| compound | space group | case | method | remark | result |
|---|---|---|---|---|---|
| Cd3STe2 | P3m1 | - | r²SCAN | - | lattice constant a 4.476 Å; lattice constant c 21.99 Å |
| monoclinic Sn3S2Se4 | C2/m | 2D form, thickness of 2 layers | LDA | - | electron affinity 5.56 eV |
| triclinic Ga2Al2S2TeSe3 | P1 | - | r²SCAN | - | mean distance from Te to its 3 nearest neighbours 2.628 Å |
| trigonal K3ZrNb2O9 | P-3m1 | neutral K monovacancy (site 1 of 2), calculated in a cell of 30 atoms | r²SCAN | - | mean outward shift of the defect site's first shell of neighbours 0.016 Å; largest shift of a host atom 0.082 Å |
| Hf2PdGe2 | P4/mbm | - | LDA | doubtful: it includes the strain energy of another functional's geometry | formation energy -0.74 eV per atom |
| hexagonal delafossite ScCuO2 | - | Sr-for-Sc substitution, 1/8 substitution | EV93 | - | net spin moment of the cell 1.002 μB; largest spin moment on one atom 0.117 μB |
| cubic BaSrAgSb | F-43m | neutral Ag antisite on the Sr site, 32-atom host supercell, chemical potentials taken from the elemental phases | BEEF-vdW | doubtful: it includes the strain energy of another functional's geometry | formation energy 2.06 eV |
| tetragonal RhAu2Zn3 | P4/mmm | neutral Zn antisite on the Au site, 24-atom host supercell, chemical potentials taken from the elemental phases | PET-OMAD-S (machine-learned potential) | - | formation energy 0.27 eV |